Calculated properties

1. Bi-substituted GaN (P63mc, N-site dopant fraction 6.25%, dopant concentration 2.7×10²¹ cm⁻³), periodic dopants in charge state q = 0, undoped lattice parameters from r2SCAN, w/o SOC: r2SCAN (remark: not checked against measurements; the doped cell is a semimetal) calculated mean energy of the second-lowest Bi p level in the gap (above the valence band edge) 1.98 eV, calculated bottom of the second-lowest Bi p level in the gap (above the valence band edge) 1.72 eV, calculated top of the second-lowest Bi p level in the gap (above the valence band edge) 2.23 eV, filling of the second-lowest Bi p level in the gap 100 %, share on Bi of the second-lowest Bi p level in the gap 37 %